crystal, symmetry, case, method, electron effective mass m* [m0]
Pb2AlNbO6, Fm-3m, -1.2% [110] uniaxial strain, DFT-HSE06, 0.57